Formula & Case & Functional & Remark & ⁶⁷Zn quadrupolar coupling constant C_Q [MHz] & η$_Q$ \\
\hline
amorphous gallium zinc oxide with an atomic Ga:Zn ratio of 2:1 & Zn atom (bonded to 5 O at 1.93 to 2.46 Å), defect-free quenched configuration #7 & r²SCAN & such values missed their lab check; a learned potential made the glass & -14.5 & 0.35 \\